Calculated properties

r²SCAN+rVV10 gives C₃H₅N₉ in P-1, no. 2 an rms vibrational amplitude of C in the a direction at 298 K of 0.128 Å, an rms displacement of C along the b axis at 298 K of 0.142 Å, a u_rms,∥c(C, 298 K) of 0.142 Å, an rms vibrational amplitude of H in the a direction at 298 K of 0.191 Å, an rms displacement of H along the b axis at 298 K of 0.196 Å and a u_rms,∥c(H, 298 K) of 0.206 Å.

r2SCAN predicts that SnScCuS₄ in Imma, no. 74 has an rms vibrational amplitude of Sn in the a direction at 298 K of 0.097 Å, an rms displacement of Sn along the b axis at 298 K of 0.084 Å, a u_rms,∥c(Sn, 298 K) of 0.091 Å, an rms vibrational amplitude of S in the a direction at 298 K of 0.089 Å, an rms displacement of S along the b axis at 298 K of 0.086 Å and a u_rms,∥c(S, 298 K) of 0.090 Å.

r²SCAN+U gives Ta₂MnCa₂O₈ in C2/c, no. 15 an rms vibrational amplitude of Ta in the a direction at 298 K of 0.075 Å, an rms displacement of Ta along the b axis at 298 K of 0.073 Å, a u_rms,∥c(Ta, 298 K) of 0.061 Å, an rms vibrational amplitude of O in the a direction at 298 K of 0.098 Å, an rms displacement of O along the b axis at 298 K of 0.096 Å and a u_rms,∥c(O, 298 K) of 0.091 Å.

r²SCAN+rVV10 gives PdRb₂P₂ in Cmcm, no. 63 an rms vibrational amplitude of Rb in the a direction at 298 K of 0.150 Å, an rms displacement of Rb along the b axis at 298 K of 0.163 Å, a u_rms,∥c(Rb, 298 K) of 0.155 Å, an rms vibrational amplitude of Pd in the a direction at 298 K of 0.139 Å, an rms displacement of Pd along the b axis at 298 K of 0.119 Å and a u_rms,∥c(Pd, 298 K) of 0.104 Å.

r2SCAN predicts that EuCuSF in P4/nmm has a u_rms,∥c(Eu, 298 K) of 0.090 Å, a r.m.s. amplitude of thermal vibration of Eu transverse to the c-axis at T = 298 K of 0.086 Å, a u_rms,∥c(Cu, 298 K) of 0.125 Å, a r.m.s. amplitude of thermal vibration of Cu transverse to the c-axis at T = 298 K of 0.142 Å, a u_rms,∥c(S, 298 K) of 0.097 Å and a r.m.s. amplitude of thermal vibration of S transverse to the c-axis at T = 298 K of 0.093 Å.

r2SCAN gives Au₂Nb₃ in I4/mmm, no. 139 a u_rms,∥c(Nb, 298 K) of 0.064 Å, a r.m.s. amplitude of thermal vibration of Nb transverse to the c-axis at T = 298 K of 0.064 Å, a u_rms,∥c(Au, 298 K) of 0.071 Å and a r.m.s. amplitude of thermal vibration of Au transverse to the c-axis at T = 298 K of 0.078 Å.

r2SCAN gives CuScS2 in Pnma an rms vibrational amplitude of S in the a direction at 298 K of 0.087 Å, an rms displacement of S along the b axis at 298 K of 0.084 Å and a u_rms,∥c(S, 298 K) of 0.087 Å.

r²SCAN+rVV10 predicts that KN₃H₈ in C222₁, no. 20 has an rms vibrational amplitude of H in the a direction at 298 K of 0.250 Å, an rms displacement of H along the b axis at 298 K of 0.252 Å and a u_rms,∥c(H, 298 K) of 0.238 Å.

r²SCAN+rVV10 predicts that Sn₅O₆ in P2₁/c, no. 14 has an rms vibrational amplitude of Sn in the a direction at 298 K of 0.102 Å, an rms displacement of Sn along the b axis at 298 K of 0.090 Å, a u_rms,∥c(Sn, 298 K) of 0.092 Å, an rms vibrational amplitude of O in the a direction at 298 K of 0.117 Å, an rms displacement of O along the b axis at 298 K of 0.108 Å and a u_rms,∥c(O, 298 K) of 0.096 Å.

r2SCAN predicts that strontium fluoroberyllate in P2₁/c, no. 14 has an rms vibrational amplitude of Sr in the a direction at 298 K of 0.107 Å, an rms displacement of Sr along the b axis at 298 K of 0.089 Å, a u_rms,∥c(Sr, 298 K) of 0.093 Å, an rms vibrational amplitude of Be in the a direction at 298 K of 0.097 Å, an rms displacement of Be along the b axis at 298 K of 0.099 Å and a u_rms,∥c(Be, 298 K) of 0.098 Å.

r2SCAN gives Cs₃NpO₄(OH)₂·3H₂O in C2/c, no. 15 an rms vibrational amplitude of Cs in the a direction at 298 K of 0.154 Å, an rms displacement of Cs along the b axis at 298 K of 0.148 Å, a u_rms,∥c(Cs, 298 K) of 0.153 Å, an rms vibrational amplitude of Np in the a direction at 298 K of 0.113 Å, an rms displacement of Np along the b axis at 298 K of 0.113 Å and a u_rms,∥c(Np, 298 K) of 0.107 Å.

r2SCAN gives Na₂Cd(SO₄)₂·4H₂O in P2₁/c, no. 14 an rms vibrational amplitude of H in the a direction at 298 K of 0.178 Å, an rms displacement of H along the b axis at 298 K of 0.193 Å, a u_rms,∥c(H, 298 K) of 0.176 Å, an rms vibrational amplitude of S in the a direction at 298 K of 0.102 Å, an rms displacement of S along the b axis at 298 K of 0.111 Å and a u_rms,∥c(S, 298 K) of 0.107 Å.

r²SCAN+rVV10 predicts that ZnCaSrAs₂ in Cmc2₁, no. 36 has an rms vibrational amplitude of Sr in the a direction at 298 K of 0.095 Å, an rms displacement of Sr along the b axis at 298 K of 0.095 Å, a u_rms,∥c(Sr, 298 K) of 0.136 Å, an rms vibrational amplitude of Ca in the a direction at 298 K of 0.091 Å, an rms displacement of Ca along the b axis at 298 K of 0.108 Å and a u_rms,∥c(Ca, 298 K) of 0.087 Å.

r2SCAN predicts that In2SnO5 in Pnma has an rms vibrational amplitude of In in the a direction at 298 K of 0.073 Å, an rms displacement of In along the b axis at 298 K of 0.074 Å, a u_rms,∥c(In, 298 K) of 0.077 Å, an rms vibrational amplitude of Sn in the a direction at 298 K of 0.062 Å, an rms displacement of Sn along the b axis at 298 K of 0.052 Å and a u_rms,∥c(Sn, 298 K) of 0.066 Å.

r2SCAN gives Mn₂Sr₂OSe₂F₂ in I4/mmm, no. 139 a u_rms,∥c(Sr, 298 K) of 0.124 Å, a r.m.s. amplitude of thermal vibration of Sr transverse to the c-axis at T = 298 K of 0.089 Å, a u_rms,∥c(Mn, 298 K) of 0.147 Å, a r.m.s. amplitude of thermal vibration of Mn transverse to the c-axis at T = 298 K of 0.094 Å, a u_rms,∥c(O, 298 K) of 0.219 Å and a r.m.s. amplitude of thermal vibration of O transverse to the c-axis at T = 298 K of 0.078 Å.

r2SCAN predicts that Y3ONSe2 in C2/m has an rms vibrational amplitude of Y in the a direction at 298 K of 0.075 Å, an rms displacement of Y along the b axis at 298 K of 0.070 Å, a u_rms,∥c(Y, 298 K) of 0.075 Å, an rms vibrational amplitude of O in the a direction at 298 K of 0.077 Å, an rms displacement of O along the b axis at 298 K of 0.078 Å and a u_rms,∥c(O, 298 K) of 0.081 Å.

r2SCAN gives D019 Co₃Mo a u_rms,∥c(Mo, 298 K) of 0.056 Å, a r.m.s. amplitude of thermal vibration of Mo transverse to the c-axis at T = 298 K of 0.056 Å, a u_rms,∥c(Co, 298 K) of 0.060 Å and a r.m.s. amplitude of thermal vibration of Co transverse to the c-axis at T = 298 K of 0.061 Å.

r2SCAN predicts that Rb2Se2O7 in C2/c has an rms vibrational amplitude of O in the a direction at 298 K of 0.181 Å, an rms displacement of O along the b axis at 298 K of 0.184 Å and a u_rms,∥c(O, 298 K) of 0.189 Å.

r2SCAN predicts that Cr₈ZnCu₃Se₁₆ in R3m, no. 160 has a u_rms,∥c(Se, 298 K) of 0.086 Å and a r.m.s. amplitude of thermal vibration of Se transverse to the c-axis at T = 298 K of 0.086 Å.

r2SCAN gives Ti₂Bi₂Sr₂OF₂ in I4/mmm, no. 139 a u_rms,∥c(O, 298 K) of 0.105 Å, a r.m.s. amplitude of thermal vibration of O transverse to the c-axis at T = 298 K of 0.074 Å, a u_rms,∥c(F, 298 K) of 0.114 Å and a r.m.s. amplitude of thermal vibration of F transverse to the c-axis at T = 298 K of 0.099 Å.

r2SCAN gives RhY₆O₁₂ in R-3, no. 148 a u_rms,∥c(Y, 298 K) of 0.067 Å, a r.m.s. amplitude of thermal vibration of Y transverse to the c-axis at T = 298 K of 0.068 Å, a u_rms,∥c(Rh, 298 K) of 0.056 Å, a r.m.s. amplitude of thermal vibration of Rh transverse to the c-axis at T = 298 K of 0.056 Å, a u_rms,∥c(O, 298 K) of 0.078 Å and a r.m.s. amplitude of thermal vibration of O transverse to the c-axis at T = 298 K of 0.082 Å.

r2SCAN gives α-potassium gadolinium tungstate an rms vibrational amplitude of K in the a direction at 298 K of 0.135 Å, an rms displacement of K along the b axis at 298 K of 0.127 Å, a u_rms,∥c(K, 298 K) of 0.133 Å, an rms vibrational amplitude of Gd in the a direction at 298 K of 0.077 Å, an rms displacement of Gd along the b axis at 298 K of 0.064 Å and a u_rms,∥c(Gd, 298 K) of 0.069 Å.

r2SCAN predicts that PtFeZr₂Sb₂ in I-42d, no. 122 has a u_rms,∥c(Sb, 298 K) of 0.064 Å and a r.m.s. amplitude of thermal vibration of Sb transverse to the c-axis at T = 298 K of 0.064 Å.

r2SCAN gives FePS in Pmn2₁, no. 31 an rms vibrational amplitude of Fe in the a direction at 298 K of 0.059 Å, an rms displacement of Fe along the b axis at 298 K of 0.049 Å, a u_rms,∥c(Fe, 298 K) of 0.051 Å, an rms vibrational amplitude of P in the a direction at 298 K of 0.064 Å, an rms displacement of P along the b axis at 298 K of 0.055 Å and a u_rms,∥c(P, 298 K) of 0.058 Å.